Simulation summary

Within r2SCAN meta-GGA, PuOs2 [P63/mmc] (+1.5% shear strain between [1-100] and [11-20]) is found to have a N(E) within ~0.4 eV of EF of 1.273 states/eV per atom, a spin polarization near EF of 37.50 % and a maximum local spin moment of 4.567 μ_B.

Within SCAN, IrO4Ru [Pmn21] is found to have a N(E) within ~0.4 eV of EF of 0.461 states/eV per atom.